4H-carborundum, cobalt incorporated on the silicon sublattice, 4H structure, h site of the Si sublattice, defect charge +1, scattering by free carriers omitted, mean over directions
functional: PBEsol (partly with r²SCAN force constants) + T-matrix and Boltzmann transport
remark: the same calculation in r2SCAN missed its lab check on dopants that give free carriers; the defect's scattering is probably a little low; from a small supercell, whose images affect the defect strongly
lattice thermal conductivity at 300 K (1e17 defects/cm³): 424 W/(m K)
lattice thermal conductivity at 300 K (1e18 defects/cm³): 417 W/(m K)
lattice thermal conductivity at 300 K (1e19 defects/cm³): 364 W/(m K)
lattice thermal conductivity at 300 K (1e20 defects/cm³): 222 W/(m K)
lattice thermal conductivity at 300 K (1e21 defects/cm³): 100 W/(m K)